First-principles data

According to r2SCAN meta-GGA, cubic Y3Al5S12 (yttrium aluminum sulfide) (space group No. 230) has an energy offset between the first and second valence bands of 0.00 eV.
At the HSE06 hybrid DFT level, tetragonal CsKCa2Sb2 (cesium potassium calcium antimonide) (space group No. 99) shows a theoretical direct band gap of 2.14 eV, a theoretical energy gap including spin-orbit interaction of 2.04 eV and a theoretical minimum direct band gap with spin-orbit coupling of 2.08 eV.
According to r2SCAN meta-GGA, orthorhombic intermetallic Sc2HfCo2 (space group No. 65) has a ρλ along the worst axis of 83.2 ×10⁻¹⁶ Ω m².
According to r2SCAN meta-GGA, La4Pd3Sn (space group Pmm2) has an ε1 at 633 nm of -1.4 and an imaginary part of the relative permittivity at 633 nm of 15.
According to r2SCAN meta-GGA, hexagonal intermetallic Zr6IrSn2 (space group No. 189) has a shear modulus of 54.7 GPa, an elastic modulus of 142 GPa, a Poisson's ratio ν of 0.30, a ρ of 8.18 g/cm³, a bulk modulus of 119 GPa and a universal anisotropy index (5G_V/GR + KV/KR − 6) of 0.50.
At the r2SCAN meta-GGA level, rhombohedral O6 Se1 Sr3 (space group No. 148) shows an avg. Bader charge (Sr) of 1.61 e, an avg. Bader charge (Se) of 2.91 e and an avg. Bader charge (O) of -1.29 e.
At the r²SCAN+rVV10 level, rhombohedral As10 Te3 (space group No. 166) (remark: metallic, and in good metals electrons carry most of the heat) shows a B/G ratio of 1.60, a speed of sound (longitudinal) of 3.53 km s⁻¹, a transverse speed of sound of 2.06 km s⁻¹, a mean acoustic wave velocity of 2.29 km s⁻¹, a Debye temperature of 236 K and a theoretical minimum κL of 0.51 W/m-K.
According to r2SCAN meta-GGA, rhombohedral intermetallic Y2NiRu3 (space group No. 166) (remark: metallic, and in good metals electrons carry most of the heat) has a Wiedemann–Franz estimate of κe at room temperature of 20 W/m-K, a B/G ratio of 3.23, a speed of sound (longitudinal) of 5.17 km s⁻¹, a transverse speed of sound of 2.42 km s⁻¹, a mean acoustic wave velocity of 2.72 km s⁻¹, a Debye temperature of 315 K and a theoretical minimum κL of 0.84 W/m-K.
According to r2SCAN meta-GGA, monoclinic LaRhC2 (lanthanum rhodium carbide) (space group No. 9) has an imaginary part of the interband dielectric function at 3 eV of 15 and an imaginary part of the interband dielectric function at 5 eV of 6.7.
According to r²SCAN shifted to the HSE06 gap, Dy4GaSbS9 (space group Aea2) has a RI (long-wavelength limit) of 2.66, an electronic part of the relative permittivity (εel) of 7.05, a refractive index at a wavelength of 589 nm of 2.84, a birefringence in the long-wavelength limit of 0.120, a birefringence at 589 nm of 0.159 and a constringence of 11.
According to r2SCAN meta-GGA, tetragonal ScTiAs (scandium titanium arsenide) (space group No. 129) has an electric field gradient Vzz at Sc of -2.52 ×10²¹ V/m², an EFG asymmetry parameter η at the Sc site of 0.01, an unsigned quadrupole coupling constant (QCC) of Sc of 13.4 MHz, a highest zero-field quadrupole resonance frequency of the Sc nuclei of 2.88 MHz, an electric field gradient Vzz at Ti of 1.37 ×10²¹ V/m² and an EFG asymmetry parameter η at the Ti site of 0.04.
At the r²SCAN+rVV10 level, Cs2(OH)I (space group P21/m) shows a minimum O–H interatomic distance of 0.97 Å, a minimum Cs–O interatomic distance of 2.83 Å and a minimum H–I interatomic distance of 3.44 Å.
At the r²SCAN+SOC level, cubic V4Fe2N (vanadium iron nitride) (space group No. 227) shows an orbital moment μL of Fe for spins parallel to the a axis of 0.033 μ_B.
At the r2SCAN meta-GGA level, tetragonal ordered Hf0.5Zr0.5Ru (space group No. 123) shows a plasma frequency of 4.50 eV, a vF,rms of 8.10 ×10⁵ m/s, a product of electrical resistivity ρ and carrier mean free path λ of 20.0 ×10⁻¹⁶ Ω m², a lowest plasma frequency ωp of 4.47 eV, a maximum plasma frequency of 4.57 eV and a resistivity × MFP along the best axis of 19.6 ×10⁻¹⁶ Ω m².
At the r²SCAN+SOC level, tetragonal Ba2 S10 Sb4 Si1 (space group No. 135) shows a valence-band spin-splitting energy of 0.00 meV, a valence-band spin-splitting coefficient α of 0.00 eV Å, a CB spin splitting of 0.00 meV and a SOC-induced spin-splitting parameter α (conduction band) of 0.00 eV Å.
At the r²SCAN+U+rVV10 shifted to the HSE06 gap level, monoclinic AgMnCl4 (silver manganese chloride) (space group No. 15) shows a RI (long-wavelength limit) of 2.32, an electronic part of the relative permittivity (εel) of 5.37, a refractive index at a wavelength of 589 nm of 1.21, a birefringence in the long-wavelength limit of 0.338, a birefringence at 589 nm of 0.626 and an energy at which direct absorption first reaches 1 per micrometre of 1.44 eV.
At the r2SCAN meta-GGA level, monoclinic intermetallic SrAuSn (space group No. 12) shows an average Bader volume of Sr of 19.6 Å^3, an average Bader volume of Au of 30.6 Å^3 and an average Bader volume of Sn of 29.6 Å^3.
At the r²SCAN+U level, tetragonal MgInCrO4 (magnesium indium chromium oxide) (space group No. 91) shows a B/G ratio of 2.73, a speed of sound (longitudinal) of 7.02 km s⁻¹, a transverse speed of sound of 3.48 km s⁻¹, a mean acoustic wave velocity of 3.91 km s⁻¹, a Debye temperature of 518 K and a theoretical minimum κL of 1.5 W/m-K.
At the r2SCAN meta-GGA level, monoclinic La4IrO7 (lanthanum iridium oxide) (space group No. 12) shows a ρ of 7.66 g/cm³.
According to r2SCAN meta-GGA, tetragonal intermetallic Zn9Ga2Al (space group No. 123) has an average Bader volume of Zn of 14.9 Å^3, an average Bader volume of Ga of 16.6 Å^3 and an average Bader volume of Al of 12.7 Å^3.
According to r2SCAN meta-GGA, cubic NiAlAs (nickel aluminum arsenide) (space group No. 216) has an imaginary part of the interband dielectric function at 0.5 eV of 6.6, an imaginary part of the interband dielectric function at 0.75 eV of 6.9, an imaginary part of the interband dielectric function at 1 eV of 8.3, an imaginary part of the interband dielectric function at 1.25 eV of 10, an imaginary part of the interband dielectric function at 1.5 eV of 17 and an imaginary part of the interband dielectric function at 2 eV of 15.
At the r²SCAN+rVV10 level, monoclinic intermetallic Ba4RhAg (space group No. 15) shows a stiffness coefficient c11 of 32.1 GPa, a stiffness coefficient c12 of 9.0 GPa, a stiffness coefficient c13 of 18.9 GPa, a stiffness coefficient c22 of 24.8 GPa, a stiffness coefficient c23 of 2.6 GPa and a stiffness coefficient c33 of 26.6 GPa.
At the r²SCAN+SOC level, monoclinic H3 I1 Si1 (space group No. 14) shows a valence-band spin-splitting energy of 0.00 meV, a valence-band spin-splitting coefficient α of 0.00 eV Å, a CB spin splitting of 0.00 meV and a SOC-induced spin-splitting parameter α (conduction band) of 0.00 eV Å.
At the r2SCAN meta-GGA level, ZnPt2RhO6 (space group Cmmm) shows a magnetic moment on the rhodium atom of 0.23 μ_B.